Simulation summary

## 1T-PdSe$_2$
r2SCAN results
D(E) averaged from about 0.2 eV below to about 0.2 eV above E$_F$: 0.390 states/eV per atom
average Fermi velocity: 5.818 10⁵ m/s

## GeH$_2$F$_2$ [C2/m]
MS2 results
computed E$_g$^dir: 3.766 eV

## K$_2$CAs$_2$ [I4/mmm]
PBEsol results
remark: doubtful
volume per atom: 40.1 A^3/atom

## ReNb$_2$WSe$_8$ [P$\bar{6}$m2]
r2SCAN+rVV10 results
D(E) averaged from about 0.4 eV below to about 0.4 eV above E$_F$: 0.528 states/eV per atom